clean ruthenium (0001) surface, reaction C2H5S* → C2H5* + S* at a full inhibitor layer of diethyl sulfide (bound by Et2S → C2H5S* + C2H5*; 2.5 per nm²), lateral cell area: 1.57 nm² by RPBE//r2SCAN+rVV10 (remark: r2SCAN+rVV10 missed its lab check on layers' densities and losses) -> activation energy barrier 0.73 eV